At the r²SCAN with HSE06's shift level, amorphous Si76Zr16B8 oxide (remark: a learned potential made the glass) shows a calculated optical band gap (Tauc) of 6.03 eV and a refractive index at 633 nm of 1.568.

According to r²SCAN with HSE06's shift, amorphous silicon yttrium aluminum oxynitride (Y/(Si+Y+Al) = 0.34, Al/(Si+Y+Al) = 0.31, N/(N+O) = 0.2) (remark: a learned potential made the glass) has a calculated optical band gap (Tauc) of 5.12 eV and a refractive index at 633 nm of 1.841.

At the r²SCAN with HSE06's shift level, amorphous silicon yttrium oxynitride (Y/(Si+Y) = 0.28, N/(N+O) = 0.35) (remark: a learned potential made the glass) shows a calculated optical band gap (Tauc) of 4.87 eV and a refractive index at 633 nm of 1.846.

At the r²SCAN with HSE06's shift level, amorphous Ta₀.₅La₀.₄₅Hf₀.₀₅O₂.₀₂ (remark: a learned potential made the glass) shows a calculated optical band gap (Tauc) of 5.03 eV and a refractive index at 633 nm of 2.071.

At the r²SCAN with HSE06's shift level, amorphous Zn₀.₅Si₀.₂₅W₀.₂Ge₀.₀₅O₁.₇ (remark: a learned potential made the glass) shows a calculated optical band gap (Tauc) of 4.27 eV and a refractive index at 633 nm of 1.812.

According to r²SCAN with HSE06's shift, amorphous La₀.₉Nb₀.₁O₁.₆ (remark: a learned potential made the glass) has a calculated optical band gap (Tauc) of 4.57 eV and a refractive index at 633 nm of 2.097.

According to r²SCAN with HSE06's shift, amorphous aluminum silicon boron oxynitride (Si/(Al+Si+B) = 0.3, B/(Al+Si+B) = 0.22, N/(N+O) = 0.29) (remark: a learned potential made the glass) has a calculated optical band gap (Tauc) of 5.45 eV and a refractive index at 633 nm of 1.741.

According to r²SCAN with HSE06's shift, amorphous silicon aluminum boron oxynitride (Al/(Si+Al+B) = 0.07, B/(Si+Al+B) = 0.05, N/(N+O) = 0.63) (remark: a learned potential made the glass) has a calculated optical band gap (Tauc) of 4.69 eV and a refractive index at 633 nm of 1.853.

At the r²SCAN with HSE06's shift level, amorphous Ag₀.₀₇Ge₀.₂₆Te₀.₄₃Se₀.₂₄ (remark: a learned potential made the glass; this method failed a lab check: Tauc gap, between like materials) shows a calculated optical band gap (Tauc) of 0.451 eV.

At the r²SCAN with HSE06's shift level, amorphous Ge₀.₂₆Te₀.₂₂Se₀.₅₂ (remark: a learned potential made the glass; this method failed a lab check: Tauc gap, between like materials) shows a calculated optical band gap (Tauc) of 1.40 eV.

At the r²SCAN with HSE06's shift level, amorphous La₀.₅Zr₀.₃₆Ti₀.₁₄O₁.₇₅ (remark: a learned potential made the glass) shows a calculated optical band gap (Tauc) of 4.54 eV and a refractive index at 633 nm of 2.141.

At the r²SCAN with HSE06's shift level, amorphous Si₀.₄₈B₀.₂₇Ca₀.₂₅O₁.₆₁ (remark: a learned potential made the glass) shows a calculated optical band gap (Tauc) of 6.80 eV and a refractive index at 633 nm of 1.549.